Calculated properties

[r²SCAN on HSE06 geometries] alpha-quartz silica (space group P3_221, trigonal), substitutional niobium on the silicon site, charge -1, spin 1, about C2 symmetry, nucleus: O with 1 Si at 1.58 Å and 1 Nb at 1.97 Å, 1.97 Å from the atom with the most spin, mean of 2 alike (remark: in a test radical the isotropic part was over 25% off the all-electron value): isotropic ¹⁷O hyperfine coupling a = -0.44 MHz, axial ¹⁷O hyperfine coupling b (A∥ = a + 2b) = -2.04 MHz
[r²SCAN on HSE06 geometries] m-hafnium oxide, substitutional tantalum on the hafnium site, charge 0, spin 1/2, about C1 symmetry, nucleus: O with 1 Ta at 2.01 Å and 2 Hf at 2.07 to 2.13 Å, 2.01 Å from the atom with the most spin (remark: in a test radical the isotropic part was over 25% off the all-electron value): isotropic ¹⁷O hyperfine coupling a = 0.82 MHz, axial ¹⁷O hyperfine coupling b (A∥ = a + 2b) = -2.74 MHz